Calculated properties

MACE-MPA-0 (machine-learned potential) predicts that Pt2NiPdGe2Si2 (Pm) (1/1 superlattice) has a formation energy from the elements of -0.51 eV/atom.

r2SCAN+D3(BJ) gives a sheet of GaSe (two layers, parallel, Se over Se) a valence band maximum below the vacuum level of 5.87 eV.

PBE predicts that B1 cadmium telluride (remark: doubtful) has a DOS within ~0.4 eV of E_F of 0.368 states/eV per atom.

HSE06 predicts that a 2D form of Cd2AsBr (bilayer, one layer rotated by 180°, Cd directly above Cd) (remark: doubtful) has a valence band maximum below the vacuum level of 4.84 eV.

r2SCAN gives YScAl2N4 (Cm) a formation energy from the elements of -1.57 eV/atom.

PET-OMAD-S (machine-learned potential) gives HfVRe (Imma) a mean atomic volume of 16.3 Å³/atom.

PBEsol predicts that RbNaLi2Se4 (P-6m2) (1 + 1 superlattice) has a ρ_calc of 3.633 g/cc, a ⟨d_NN⟩ of 2.775 Å, an a of 4.830 Å, a cell length c of 9.914 Å, an average nearest-neighbor distance around Na (CN = 6) of 3.048 Å and an average nearest-neighbor distance around Rb (CN = 6) of 3.064 Å.

PBEsol gives HfNbSi2C4 (P3m1) (2 + 2 superlattice) a ρ_calc of 6.208 g/cc, a ⟨d_NN⟩ of 1.951 Å, an a of 3.265 Å, a cell length c of 21.77 Å, an average nearest-neighbor distance around Hf (CN = 4) of 2.113 Å and an average nearest-neighbor distance around Nb (CN = 4) of 2.076 Å.

PBE predicts that FeNiSeTe (P3m1) (3 + 3 superlattice) has a mean atomic volume of 17.3 Å³/atom.

PBEsol predicts that ordered SnSSe0.25Te0.75 (Cm) has an a of 12.88 Å, a b-axis lattice constant of 8.149 Å, a cell length c of 7.364 Å, a ρ_calc of 5.503 g/cc, a ⟨d_NN⟩ of 2.686 Å and a ∠(a, c) of the conventional cell of 123.7 degrees.

HSE06 gives a 2D form of BiSbSe3 (parallel-stacked bilayer, Se on top of Sb) (remark: doubtful) a valence band maximum below the vacuum level of 5.74 eV.

PET-OMat-S (machine-learned potential) predicts that CoNiSi2Ge2 (P4/mmm) (2/2 superlattice) has a formation energy from the elements of -0.28 eV/atom.